Simulation summary

With r2SCAN+rVV10, we obtain for AuGe2S2 (C2/m) an unscreened plasma energy of the conduction electrons of 2.39 eV, a lowest of the three principal unscreened plasma energies of 0.84 eV, a position of the lowest plasmon resonance of 18.23 eV, a solar-weighted absorptance of an optically thick sample of 62 %, a daylight transmission at 10 nm thickness of 37 % and a spectral extent of optical hyperbolicity of 0.24 eV.
Calculations on C$_{12}$H$_{18}$IN (P2$_1$, #4) with r2SCAN+rVV10 shifted to the HSE06 gap yield a direct absorption onset at α = 1 μm⁻¹ of 4.50 eV, a computed absorption onset energy minus bandgap of 0.03 eV, a direct absorption onset at α = 10 μm⁻¹ of 4.60 eV, a coefficient of direct absorption for 589 nm light of 0.00 per μm and an ideal solar cell efficiency for a 0.5 μm thick absorber with direct absorption only of 0.0 %.
With r2SCAN+U, we obtain for Ce3NbO7 (Cmcm) a main component V$_{zz}$ of the EFG tensor at Nb of 9.64 ×10²¹ V/m², an EFG asymmetry parameter η at the Nb site of 0.52, a Nb NQCC (absolute value) of 74.6 MHz and a highest ν$_{NQR}$(Nb) of 12.2 MHz.
With r2SCAN + SOC, we obtain for Na$_2$MnTe$_2$ (Ibam, #72) a magnetic anisotropy constant K of 0.16 MJ/m³ and an E$_{MCA}$ of 0.15 meV per magnetic atom.